1. monoclinic SeS (selenium monosulfide) (space group No. 3), at 3 GPa: PET-OMat-S+D3(BJ) (machine-learned potential) volume 21 Å³/atom
2. monoclinic ZnSnN2 (zinc tin nitride) (space group No. 14): LAK mean electron mass 0.10 m_e
3. WMo (space group Cmmm): EAM (force field) energy relative to the Ama2 structure -76.24 meV/atom
4. orthorhombic Li2TaNbO6 (space group No. 38), at 20 GPa: GGA-PBEsol volume 11 Å³/atom
5. monoclinic NbSnPtS6 (space group No. 8), -0.8% biaxial strain parallel to (010): PBE+D3(BJ) volume 20 Å³/atom
6. tetragonal Ca4PSbO (space group No. 107), +0.8% biaxial strain parallel to (001): PBE+D3(BJ) hole mass (harmonic mean over directions) 0.324 m_e, energy relative to the unstrained cell 1.226 meV/atom, mean in-plane stress, positive in tension 1.034 GPa
7. rhombohedral HfSnO4 (space group No. 166): GGA-PBEsol volume 11 Å³/atom
8. LaBiAl2O6 (space group P42/mcm): GGA-PBEsol calculated smallest direct gap 2.955 eV
9. monoclinic TiGeN2O (space group No. 9): WC hole mass (harmonic mean over directions) 2.009 m_e
10. orthorhombic Hf4Zr3Sn (space group No. 25): r2SCAN meta-GGA density of states within about 0.2 eV of the Fermi level 0.818 states/eV per atom
11. VCo3N (space group Pm-3m), +1.5% biaxial strain in the (001) plane: PET-OMat-S (machine-learned potential) energy relative to the unstrained cell 6.439 meV/atom, mean in-plane stress, positive in tension 6.243 GPa
12. trigonal MnNi4Co5 (space group No. 156), +3% strain applied along the [1-100] axis: GGA-PBEsol mean transverse strain -0.799 %
13. WMoGeSi3 (space group Amm2), -1.5% uniaxial strain along [010]: GGA-PBE energy relative to the unstrained cell 4.186 meV/atom, uniaxial stress, positive in tension -6.458 GPa
14. InAlP2 (space group P-4m2), +1% uniaxial strain along [001]: PBEsol+D3(BJ) volume 23 Å³/atom
15. cubic Sr2FeI6 (space group No. 225): DFT-LDA energy of formation -1.3 eV/atom
16. tetragonal La2AgCuSb4 (space group No. 115): LAK density of states within about 0.2 eV of the Fermi level 0.253 states/eV per atom
17. hexagonal TaN (tantalum mononitride) (space group No. 186): DFT-LDA density of states within about 0.2 eV of the Fermi level 0.214 states/eV per atom, mean Fermi velocity 3.375 10⁵ m/s, shear modulus (Hill average) 70.34 GPa, Young's modulus (Hill average) 194.5 GPa, energy relative to the P-62m structure 476.8 meV/atom, Poisson's ratio (Hill average) 0.383; vs measured: TaN (hcp): Young's modulus 575.6 GPa
18. orthorhombic AuAg2CuIn12 (space group No. 25), at 1 GPa: r2SCAN meta-GGA volume 24 Å³/atom
19. SnSSe (space group P63mc), -1.5% biaxial strain in the (0001) plane: PBE+D3(BJ) energy relative to the unstrained cell 4.776 meV/atom, mean in-plane stress, positive in tension -2.129 GPa
20. trigonal W3MoS6Se2 (space group No. 156), +1.5% strain applied along the [11-20] axis: PBE+D3(BJ) volume 18 Å³/atom
21. fluorite CdF2 (space group Fm-3m), at 4.5 GPa: r2SCAN meta-GGA melting point 1249 K; vs measured: CdF2 (cubic, Fm-3m) at ambient pressure: melting point 1345 K
22. orthorhombic GeSiO4 (space group No. 20), +2% strain applied along the [001] axis: HSE06@PBE calculated smallest direct gap 6.323 eV
23. alpha-quartz beryllium fluoride, +0.75% biaxial strain parallel to (0001): r2SCAN meta-GGA calculated smallest direct gap 9.364 eV
24. trigonal LaCrTeO6 (space group No. 163): PBE+U volume 14 Å³/atom
25. tetragonal Sr2BiNbO6 (space group No. 123): r2SCAN meta-GGA density 6.267 g/cm³, mean distance to the nearest neighbour 2.228 Å, lattice constant a 4.242 Å, lattice constant c 8.439 Å, mean distance from the Bi site to its 6 nearest neighbours 2.182 Å
26. orthorhombic HgGeSe2 (space group No. 31): GW (G0W0@PBE) (remark: doubtful) calculated band gap 0.8 eV
27. Ti2GaAl (space group Cmmm), -1.5% biaxial strain in the (100) plane: GGA-PBE density of states within about 0.2 eV of the Fermi level 0.827 states/eV per atom, mean Fermi velocity 3.266 10⁵ m/s, energy relative to the unstrained cell 5.260 meV/atom, mean in-plane stress, positive in tension -3.343 GPa
28. trigonal Mg2HgSeTe2 (space group No. 156): GGA-PBEsol (remark: doubtful) volume 31 Å³/atom
29. Sr2FeTeO6 (space group I4/m): r2SCAN meta-GGA net moment 0.4 μB/atom
30. monoclinic Zn4Se3Te (space group No. 8), +2% strain applied along the [010] axis: Stillinger-Weber (force field) volume 24 Å³/atom
31. trigonal W2SSe3 (space group No. 156), ε = -1.5% along [1-100], all other strain components zero: HSE06@PBE calculated band gap 1.2 eV
32. cubic ZnCdRh4O8 (space group No. 216): MACE-MPA-0 (machine-learned potential) (remark: without LO-TO splitting) top optical phonon 584 cm-1